DFT results

Task: estimate the DFT (LDA) result for AlCu2Ir (P4/mmm, tetragonal).
Answer: D(E) averaged from about 0.2 eV below to about 0.2 eV above EF 0.554 states/eV per atom and Fermi velocity averaged over the Fermi surface 4.216 10⁵ m/s